Formula	Space group	Case	Functional	Result
Ti₂SiGe	Pmmm	uniaxial strain ∥ [001]: -1%	DFT-LDA	density of electronic states g(E) within roughly 0.2 eV on either side of the Fermi level 0.569 states/eV per atom; E_strained − E_unstrained 0.535 meV per atom; uniaxial stress (tension positive) -0.862 GPa
Cd2Zn2S3Se	P3m1	-	DFT (PBEsol)	electron effective mass m* 0.12 m₀